Computed values

Au2In intermetallic (space group P6_3/mmc), at 2.5 GPa / PW91 / mean density of states in a window of roughly ±0.2 eV centred on E_F 0.278 states/eV per atom
ordered InSe0.5S0.5, nanosheet / PBE+D4 (remark: doubtful) / conduction band minimum below the vacuum level 4.59 eV